| Compound | Space group | Theory | Remark | Highest zone-center phonon [cm⁻¹] |
|---|---|---|---|---|
| Pt4Al | I4/m | PET-OMat-S (machine-learned potential) | without LO-TO splitting | 222 |